First-principles data

Calculations on the (0 0 1) surface of NbRu6Al5 intermetallic in Immm, orthorhombic (film 19.1 angstroms in thickness) with DFT (PBEsol) yield a surface energy per unit area of 2.51 J m-2.
With hybrid DFT (HSE06), we obtain for the (1 0 0) surface of Mg5Sc3 intermetallic in I4/mmm, tetragonal (film 12.6 angstroms in thickness) (remark: doubtful: it includes the strain energy of another functional's geometry) a surface energy per unit area of 1.03 J m-2.